Compound  Space group  System  Theory  Remark  Result
bare Ag(111)  -  ordered monolayer of the carboxylic acid C13H23F3O2 (R-COOH → RCOO* + ½ H2, R = 12,12,12-trifluorododecyl), 3.97 molecules per nm², 2 per cell  rev-vdW-DF2  this kind of calculation missed its lab check  film thickness from the topmost atom of the uncoated substrate to the topmost atom of the monolayer, ignoring hydrogen 14.8 Å
reaction Rh(acac)(cod)* → Rh(acac)* + cod* on Rh(211) precovered with 4.5 Si per nm²  -  1.78 nm² cell, acac: acetylacetonate, cod: 1,5-cyclooctadiene  harmonic transition-state theory on rev-vdW-DF2  this method missed its lab check on clean surfaces' barriers; DFT didn't follow the whole path; may be too fast, as any rise to the separated fragments isn't counted  log10(kf/s⁻¹) at 200 °C 3.4; log10(kf/s⁻¹) at 300 °C 5.3; log10(kf/s⁻¹) at 400 °C 6.6; log10 of the probability of reaction per surface impingement from the gas at 300 °C 0.0
initially bare Ru(10-10), after adsorbing 8.7 S per nm²  -  reaction 1/2 S2(g) → S(surface), 0.92 nm² cell  rev-vdW-DF2//r2SCAN+rVV10  r2SCAN+rVV10 missed its lab check; r2SCAN+rVV10's magnetism here may be an artefact  average reaction energy from zero to this coverage -3.32 eV; mean reaction energy between 6.5 nm⁻² and this coverage -3.09 eV
V_GaH_3 complex near the Al₂SiO₅/GaN(0001) interface  -  3.5 Å into the GaN from interface 1, the Ga face, (0001), of GaN against Al2SiO5  HISS  one site in one model; a metastable level in HSE06; the same calculation in HSE06 missed its lab check  (+1/0) charge transition level above the VBM of GaN 0.95 eV
HfZrO4  Pc  Al on Hf's site next to Ti on Hf's site, polar orthorhombic phase, Hf and Zr in alternate (001) planes, charge -2, spin 1/2, about C1 symmetry, nucleus: Zr with 7 O at 2.05 to 2.24 Å, 3.39 Å from the atom with the most spin  PBEsol on HSE06 geometries  hardly checked against measurements for such a metal; the isotropic part lacks core polarization  Zr-91 spin-dipolar hyperfine constant A_dip (A∥ = A_iso + 2A_dip) 0.06 MHz
clean MgO(100)  -  reaction MgCl2(CH3CN)2* + 2 H* (on O) → Mg vacancy holding 2 H + MgCl2(CH3CN)2(g) at a top Mg atom (originally bonded to 5 O), 1.41 nm² cell  HSE06-D3(BJ)//r2SCAN+rVV10  not checked against measurements; a state may be metastable  desorption energy of the volatile etch product 3.00 eV
N in place of O at the 180° domain wall on (010) in polar orthorhombic (Pca21) HfO2  -  with the tetragonal pattern reversed and the polar layers in register, which is locally Pbca, at -2% biaxial strain across the polar axis, charge -1, defect at (0.25, 0.75, 0.25) of the non-polar parent's cell, 3-fold O site, one defect per 52 Å² of wall, wall moving with oxygen crossing the cation plane  PBEsol on r2SCAN+rVV10 geometries  not checked against measurements; uncorrected for its images' field, which can attract the wall  barrier to the wall stepping through the defect in the more favourable direction 0.716 eV; activation energy of the single wall step that crosses the defect, taken in the harder direction 0.747 eV; Ea for domain-wall motion past the defect (overall, easy direction) 0.759 eV; highest overall energy barrier for domain-wall motion past the defect in the harder direction 0.789 eV
TiAlN₂  I4₁/amd  B at a vacancy trap on the Ti sublattice, B next to 3 N, one Al atom moved from its own site to a site of Ti, including the vacancy's formation, B taken from α-rhombohedral B, removed Ti referred to the pure element  PBEsol on rescaled r2SCAN geometries  not checked against measurements  E_sol (no ZPE) 4.02 eV
gas-phase dissociation InMe(NMe2)2⁺ → InMe(NMe2) + NMe2⁺ (rearranged)  -  -  ωB97M-V//ωB97X-D3(BJ)  not checked against measurements  reaction energy for dissociation at 0 K 1.30 eV
a Si dangling bond (backed by two O and one Si) with Al in place of the Si near the interface of SiO2 on Si(001) (model 2)  -  0.9 Å into the amorphous SiO2 from interface 1  HSE  one site in one model  net spin magnetic moment in charge state 0 0.00 Bohr magnetons; nearest-neighbour distance of the Al atom (Al–O), q = 0 1.720 Å; IAO-based partial atomic charge on Al at total charge 0 1.12 e
Ni₂Si (dinickel silicide)  Pnma  substitutional tantalum impurity at the nickel site, the lowest of the inequivalent sites, rich limits set by the pure elements or spontaneous vacancies, ignoring other compounds  PBEsol on r2SCAN geometries  not checked against measurements  defect formation energy of dissolved Ta, Ni-rich chemical potentials, bulk Ta reference 1.29 eV; defect formation energy of dissolved Ta, Si-rich chemical potentials, bulk Ta reference 0.35 eV
reaction Ti(N(CH3)2)3(Cp)* → Ti(cyclo[CCHCHCHCH])(N(CH3)2)3* + H* on Si-terminated C54-TiSi2(111) precovered with 7.7 CH3 per nm²  -  1.82 nm² cell  harmonic transition-state theory on rev-vdW-DF2  this method missed its lab check on clean surfaces' barriers; the barrier may be too high, as the path starts above the reactants' lowest state; the surface itself rearranges; the layer rearranges into a higher form than its reference, and a lower one may exist; may be too fast, as any rise to the separated fragments isn't counted  log10(reaction probability per collision from the gas) at 300 °C, site blocking by the layer ignored -27.6